DFT results

Compound & Symmetry & Functional & Result \\
\hline
MgSb$_{2}$S$_{4}$ & C2/m, monoclinic & r2SCAN+rVV10 & mean on-site force constant Φ$_{ii}$ of Mg 84 N/m; mean on-site force constant Φ$_{ii}$ of Sb 132 N/m; mean on-site force constant Φ$_{ii}$ of S 107 N/m \\
Fe$_{3}$TiSn$_{2}$(PO$_{4}$)$_{6}$ & R3, rhombohedral & r2SCAN+U & mean on-site force constant Φ$_{ii}$ of Fe 263 N/m; mean on-site force constant Φ$_{ii}$ of Ti 390 N/m; mean on-site force constant Φ$_{ii}$ of Sn 107 N/m; mean on-site force constant Φ$_{ii}$ of P 967 N/m; mean on-site force constant Φ$_{ii}$ of O 337 N/m \\
CoMn4O8 & C2/m & r2SCAN+U & mean on-site force constant Φ$_{ii}$ of Co 469 N/m; mean on-site force constant Φ$_{ii}$ of Mn 341 N/m; mean on-site force constant Φ$_{ii}$ of O 224 N/m \\
Cs$_{3}$LiF$_{4}$ & C2/m, monoclinic & r2SCAN & mean on-site force constant Φ$_{ii}$ of Cs 39 N/m; mean on-site force constant Φ$_{ii}$ of Li 86 N/m; mean on-site force constant Φ$_{ii}$ of F 43 N/m \\
vacancy-ordered double perovskite Cs$_{2}$TiCl$_{6}$ & - & r2SCAN+rVV10 & mean on-site force constant Φ$_{ii}$ of Cs 31 N/m; mean on-site force constant Φ$_{ii}$ of Ti 205 N/m; mean on-site force constant Φ$_{ii}$ of Cl 73 N/m \\
V6Ni16Si7 & Fm-3m & r2SCAN & mean on-site force constant Φ$_{ii}$ of V 97 N/m; mean on-site force constant Φ$_{ii}$ of Ni 193 N/m; mean on-site force constant Φ$_{ii}$ of Si 217 N/m \\
CdGa$_{2}$SnAs$_{4}$ & I$\bar{4}$2m, tetragonal & r2SCAN+rVV10 & mean on-site force constant Φ$_{ii}$ of Cd 106 N/m; mean on-site force constant Φ$_{ii}$ of Ga 134 N/m; mean on-site force constant Φ$_{ii}$ of Sn 176 N/m; mean on-site force constant Φ$_{ii}$ of As 161 N/m \\
CuP4Se4I & Cmce & r2SCAN+rVV10 & mean on-site force constant Φ$_{ii}$ of Cu 84 N/m; mean on-site force constant Φ$_{ii}$ of P 207 N/m; mean on-site force constant Φ$_{ii}$ of Se 132 N/m; mean on-site force constant Φ$_{ii}$ of I 58 N/m \\